DFT results

crystal & system & theory & remark & log10 of the per-bond transition state theory rate in s⁻¹ at 80 °C in 1 M etchant \\
\hline
H2O2 cleavage of the Si–N bond in Si(NH2)3–N(SiH3)2 (Si3N4 cluster model) in aqueous solution, without O–O bond scission & associative pathway, 3 additional explicit waters, etchant concentration 1 mol/L & r2SCAN-D4/SMD//B3LYP-D4 & this method missed its lab check; the change with temperature is unreliable; probably overstates the barrier, as another protonated group would leave first; rough, as its top isn't a saddle; ωB97M-V's Si-N barriers are far below those from measured etch rates & 1.7 \\